Simulation summary

CrIr2 [Cmcm, No. 63] by r2SCAN+rVV10 -> V/N 13.2 Å³/atom
RuRh5Al6 [Immm, No. 71] by vdW-DF3-opt1 -> DOS within ~0.4 eV of EF 0.177 states/eV per atom